First-principles data

ZB gallium monoarsenide, Cu_Ga-Ga_As, charge -2, atom: Ga with 3 Ga at 2.40 Å and 1 Cu at 2.66 Å, part of the defect by r2SCAN -> Bader charge of Ga (ground state) 0.11 e, change in the Bader charge of Ga (from the perfect crystal) -0.56 e